Calculated properties

indiffusion of atomic hydrogen at the aluminum/ruthenium-terminated RuAl(110) surface (1.3 H atoms/nm², from the lowest-energy site within 2.15 Å below the surface to the lowest-energy site at a depth of 2.15–4.3 Å) was studied in RPBE on rescaled rev-vdW-DF2 geometries (remark: not checked against measurements), where its Ea (overall, without ZPE) equals 0.24 eV.
Within rev-vdW-DF2//r2SCAN+rVV10, the reaction N-H* + ZrCp(NMe2)3 → N-Zr(C5H5)(NMe2)2* + HNMe2 (first ligand exchange) on TiN(111), with a full layer of NH in the places of the next N (slab model with a 0.93 nm² lateral cell) (remark: r2SCAN+rVV10 missed its lab check on barriers; a lower path may exist; crowded by its periodic images; includes a rearrangement after desorption) is found to have an overall reaction barrier, maximum energy rise from any state to a subsequent state, including product desorption of 1.59 eV.